crystal; space group; method; result
triclinic ordered Hf0.75Zr0.25O2; P1; r2SCAN; "bandgap temperature coefficient dE_g/dT at 300 K -0.70 meV/K; zero-point renormalisation (ZPR) of Eg -526 meV; band gap renormalization at 300 K -634 meV; Eg(300 K) − Eg(0 K) -108 meV; average electronic dielectric constant 4.80"
WMo3S8; P-6m2; r2SCAN; "electron-phonon contribution to the band gap temperature coefficient at 300 K (fixed lattice) -0.19 meV/K; constant-volume zero-point band-gap renormalisation -44 meV; constant-volume vibrational band-gap renormalisation at 300 K -76 meV"